Computed values

junction between GaSb and Zn0.0625Cd0.9375Se (substrate: GaSb(110))
functional: HSE06 + spin-orbit coupling
remark: this method failed a lab check: barrier for electrons
electron barrier from the first layer into the second: -0.675 eV